Calculated properties

| Crystal | Space group | Case | Method | Remark | Result |
|---|---|---|---|---|---|
| rhombohedral HfSeH$_2$ | #166 | -1% biaxial strain in the (0001) plane | MACE-MPA-0+D3(BJ) (machine-learned potential) | - | average volume per atom 12.1 Å3/atom |
| tetragonal ordered Cd$_{0.8}$Zn$_{0.2}$S | #119 | - | TASK | - | direction-averaged hole mass m$_h$ (harmonic mean) 0.473 m0 |
| NiAs-type TiS | - | - | SCAN+rVV10 | - | computed band-gap energy 0.00 eV |
| trigonal SrMg$_2$P$_2$ | #164 | - | PBEsol | - | B$_0$ 58 GPa |
| orthorhombic CaCd$_3$O$_4$ | #47 | - | MACE-MPA-0 (machine-learned potential) | without LO-TO splitting | highest optical phonon frequency at Γ 410 cm^-1 |
| tetragonal LaPdZnGe$_2$ | #119 | - | HSE06 | - | computed band-gap energy 0.00 eV |
| TiPt2S3Se3 | Cm | -1.5% biaxial strain in the (001) plane | r2SCAN+D3(BJ) | - | longest S bond length in the first coordination shell 2.507 Å; ε$_{zz}$ (z normal to the (001) plane) 1.631 % |
| rhombohedral ordered Ga$_{0.375}$Al$_{0.625}$Sb | #160 | - | HLE16 | - | direction-averaged hole mass m$_h$ (harmonic mean) 0.113 m0 |
| RbCsBr2 | R-3m | - | LDA | - | static ε$_r$ 5.1 |
| Cr7Ge | Pm-3 | - | r2SCAN | - | average volume per atom 11.7 Å3/atom |
| trigonal ordered Ga$_{0.5}$Al$_{1.5}$NAs | #156 | - | r2SCAN | - | lattice constant a 3.556 Å; c lattice constant 11.86 Å; density 4.201 g/cc; mean nearest-neighbor separation 2.053 Å |
| Cs₂PoBrCl₅ | I4mm, tetragonal | (100)-plane biaxial strain: +3% | PBEsol | - | computed band-gap energy 3.10 eV |
| tetragonal ordered Ta$_{1.5}$Nb$_{0.5}$W | #123 | - | SevenNet-0 (machine-learned potential) | without LO-TO splitting | highest optical phonon frequency at Γ 156 cm^-1 |
| Ni8B3C | P422 | - | PBEsol | - | lowest ω$_{opt}$(Γ) (< 0 if imaginary) -30.03 cm^-1 |
| hexagonal Ba$_2$CuZnGa$_2$ | #187 | - | PET-OMAD-S (machine-learned potential) | - | lowest ω$_{opt}$(Γ) (< 0 if imaginary) 50.14 cm^-1 |
| hexagonal CrB$_2$ | #194 | - | r2SCAN+rVV10 | - | mean density of states in a window of roughly ±0.4 eV centred on E$_F$ 0.362 states/eV per atom |
| monoclinic CaAs$_2$ | #11 | - | MACE-MPA-0 (machine-learned potential) | - | B$_0$ 48 GPa |
| K2LiAlH6 | Fm-3m | +1.6% biaxial strain in the (001) plane | HSE06 | - | computed minimum vertical band gap 3.894 eV |
| monoclinic ZrSeS | #8 | - | r2SCAN+D3(BJ) | - | frequency of the highest optical mode at Γ in the computed cell 326.8 cm^-1; enthalpy of mixing ΔH$_{mix}$ from the P63mc end members ZrS$_2$ and ZrSe$_2$ 3.988 meV atom⁻¹ |
| Fr2TlScCl6 | Fm-3m | - | AK13 | - | direction-averaged hole mass m$_h$ (harmonic mean) 0.792 m0 |
| Mg₃AsBr₃ | Pm | - | PBEsol | - | average volume per atom 30.8 Å3/atom |
| tetragonal AuInS$_2$ | #122 | on the lattice of AgInS2 | HSEsol+SOC | doubtful: the gap is so narrow that the bands may be crossed or inverted | computed minimum vertical band gap 0.116 eV |
| monoclinic In$_3$Al$_2$As$_2$NP$_2$ | #8 | - | PBEsol | - | computed band-gap energy 0.00 eV |
| trigonal MgTlO$_6$I | #149 | at 16 GPa | HSE06 | - | lattice constant a 5.042 Å; c lattice constant 4.473 Å; density 7.615 g/cc; mean nearest-neighbor separation 1.899 Å; shortest bond length from O to its first coordination sphere 1.845 Å; longest O bond length in the first coordination shell 1.982 Å |
| orthorhombic ordered Cs$_{0.25}$Rb$_{0.5}$K$_{0.25}$I | #65 | - | r2SCAN | - | density 3.459 g/cc; mean nearest-neighbor separation 3.646 Å; lattice constant a 10.52 Å; unit cell dimension b 14.84 Å; c lattice constant 5.232 Å; Rb–neighbour distance averaged over the 6 closest atoms 3.712 Å |
| cubic Rb$_2$LiSb | #216 | - | HSE06 | - | computed minimum vertical band gap 1.454 eV |
| tetragonal WTa$_2$Al | #131 | - | EAM (force field) | - | lowest ω$_{opt}$(Γ) (< 0 if imaginary) 79.94 cm^-1 |
| Te2P2S | R-3m | - | r2SCAN+D3(BJ) | - | average volume per atom 23.1 Å3/atom |
| NaMgAs | P4/nmm | - | PBEsol on HSE06 bands+SOC | - | electron mobility averaged over all directions at 300 K 359.8 cm²/Vs; ab-plane electron mobility μ$_e$ at T = 300 K 388.0 cm²/Vs; μ$_e$,∥c (300 K) 303.3 cm²/Vs; μ$_h$ (300 K, directional average) 25.29 cm²/Vs; 300 K ab-plane hole mobility μ$_h$ 32.44 cm²/Vs; hole mobility along the c axis at 300 K 10.97 cm²/Vs |
| orthorhombic ordered CaMg$_{0.5}$Zn$_{0.5}$Ga$_2$Al | #21 | - | PET-MAD-S 1.6 (machine-learned potential) | - | E$_f$ -0.42 eV atom⁻¹ |
| ScInN2 | Pmmn | -1% uniaxial strain along [001] | r2SCAN | - | lowest ω$_{opt}$(Γ) (< 0 if imaginary) 120.6 cm^-1; directionally averaged lattice thermal conductivity κ$_L$ at 300 K 13.69 W m-1 K-1; isotopically pure lattice thermal conductivity κ$_{pure}$ at 300 K, averaged over x, y and z 13.70 W m-1 K-1 |
| trigonal SrPbV$_2$O$_8$ | #147 | on the lattice of SrGeV2O8 | HSE06 | - | computed minimum vertical band gap 4.237 eV |